First-principles data

| Crystal | Symmetry | System | Functional | Remark | Ionisation energy (DD-RSH-CAM) [eV] | Electron affinity χ calculated with DD-RSH-CAM [eV] |
|---|---|---|---|---|---|---|
| Mg4W3Mo2N10H2 | P63/mmc | (0001) surface | DD-RSH-CAM, as a correction to r²SCAN+rVV10 | - | 1.57 | 0.59 |
| Pr₄Th₆H₆Se₁₅ | P6₃/m, No. 176 | (101̄0) facet | DD-RSH-CAM, as a correction to r²SCAN | 4f levels left out | 6.54 | 4.81 |
| Cs₂Mg₂₅H₅₂ | C2/m, No. 12 | (001) facet | DD-RSH-CAM, as a correction to r²SCAN+rVV10 | - | 3.67 | -1.42 |
| Rb₂BaMo₂O₈ | R3̄m, No. 166 | (0001) facet | DD-RSH-CAM, as a correction to r²SCAN+rVV10 | the crystal distorts in a learned potential | 7.73 | -0.49 |
| CsBe₂Al₂SbTe₄ | P4̄2₁m, No. 113 | (001) facet | DD-RSH-CAM, as a correction to r²SCAN+rVV10 | - | 1.51 | -0.74 |
| CaTh₂N₃F | R3̄m, No. 166 | (0001) facet | DD-RSH-CAM, as a correction to r²SCAN+rVV10 | - | 3.61 | 0.99 |
| Li₆Nb₅WOF₃₅ | P1, No. 1 | (001) facet | DD-RSH-CAM, as a correction to r²SCAN+rVV10 | - | 13.59 | 4.31 |
| Mg₂HgTe₃ | Pnnm, No. 58 | (001) facet | DD-RSH-CAM, as a correction to r²SCAN+rVV10 | - | 6.07 | 3.63 |
| Sm₃AlO₆ | Cmc2₁, No. 36 | (110) facet | DD-RSH-CAM, as a correction to r²SCAN+rVV10 | 4f levels left out | 6.72 | -0.54 |
| TbEr₃Br₆ | P2/m, No. 10 | (101) facet | DD-RSH-CAM, as a correction to r²SCAN+rVV10 | 4f levels left out | 4.69 | 2.93 |
| SbO(SO4)F | P21/c | (010) surface | DD-RSH-CAM, as a correction to r²SCAN+rVV10 | - | 13.04 | 7.21 |
| Cs3K3Ba4Ta2O12 | C2/m | (001) surface | DD-RSH-CAM, as a correction to r²SCAN+rVV10 | - | 3.15 | -2.29 |
| La₄Y₂O₉ | C2/m, No. 12 | (201̄) facet | DD-RSH-CAM, as a correction to r²SCAN | - | 7.40 | 1.22 |
| NaNbF₆ | R3̄, No. 148 | (0001) facet | DD-RSH-CAM, as a correction to r²SCAN+rVV10 | - | 15.54 | 3.52 |
| CsBa₃(CN₂)(N₃)F₄ | Cmme, No. 67 | (001) facet | DD-RSH-CAM, as a correction to r²SCAN+rVV10 | - | 3.42 | -2.52 |
| GaGeH₃CO₃ | R3̄, No. 148 | (0001) facet | DD-RSH-CAM, as a correction to r²SCAN+rVV10 | - | 8.58 | 0.57 |
| Ac₂GaN₃ | C2/c, No. 15 | (010) facet, against: GaN | DD-RSH-CAM, as a correction to r²SCAN+rVV10 | about 1.3 eV more on a face of like energy | 2.64 | -0.24 |
| Cs₂LiSiSe | P4̄2m, No. 111 | (001) facet | DD-RSH-CAM, as a correction to r²SCAN+rVV10 | - | 1.97 | -0.67 |
| FeZr4Ru3Te4 | P-43m | (100) surface | DD-RSH-CAM, as a correction to r²SCAN+rVV10 | - | 3.90 | 2.45 |
| Y₂O₂(CO₃) | C2/c, No. 15 | (001) facet | DD-RSH-CAM, as a correction to r²SCAN+rVV10 | - | 8.24 | 0.34 |
| Cs₂SnF₄ | Pnma, No. 62 | (010) facet | DD-RSH-CAM, as a correction to r²SCAN | - | 5.94 | 1.21 |
| Na₂Se | P6₃/mmc, No. 194 | (112̄2) facet, against: water | DD-RSH-CAM, as a correction to r²SCAN+rVV10 | - | 5.84 | 1.94 |